First-principles data

BaNa₂O₆Se₂ (space group P1̄, #2) by r²SCAN -> electron mass 4° off the a-axis 1.0 mₑ, electron effective mass at 3° from the normal to the ac plane 1.5 mₑ, electron effective mass at 4° from c* 3.5 mₑ
ScPtAg2 (space group I4/mmm) by r²SCAN -> orbital-resolved DOS at E_F for Sc 3d (eV⁻¹ per Sc atom) 0.46, orbital-resolved DOS at E_F for Pt 5d (eV⁻¹ per Pt atom) 0.11, orbital-resolved DOS at E_F for Ag 4d (eV⁻¹ per Ag atom) 0.059
LiIrIn₂ intermetallic (space group Fm3̄m, #225) by r²SCAN -> ε_1 at 633 nm -1.2, ε_2 at 633 nm 7.7
yttrium cobalt silicide (YCo₄Si₂) (space group P4₂/mnm, #136) by r²SCAN -> maximum ρλ over the transport axes 17.9 ×10⁻¹⁶ Ω m², degree of spin polarization of the current 49 %
strontium calcium copper sulfide (SrCaCuS₃) (space group Cmcm, #63) by r²SCAN -> elastic stiffness C44 -2.4 GPa, elastic stiffness C55 28.5 GPa, elastic stiffness C66 37.6 GPa
La3MnInS7 (space group P63) by r²SCAN -> average spin moment per Mn atom including induced moments 4.93 μ_B
BaSnGe (space group P63/mmc) by r²SCAN -> enthalpy of formation -0.63 eV per atom
F₆H₆O₂U (space group C2/m, #12) by r2SCAN+rVV10 -> splitting between the top valence band and the next same-spin band 0.14 eV
Ag₂BrCl₂Cu (space group Cmc2₁, #36) by r2SCAN+rVV10 -> valence-band separation E_v1 − E_v2 0.00 eV
barium vanadium nitride (Ba₄VN₄) (space group P1̄, #2) by r²SCAN -> bulk modulus 38 GPa
RbBa2IrO4 (space group I4/mmm) by HSE06 -> calculated band-gap energy 1.90 eV
TlBa5I4 (space group I4/m) by r2SCAN+rVV10 -> N(E_F) including spin-orbit coupling 0.35 per eV per atom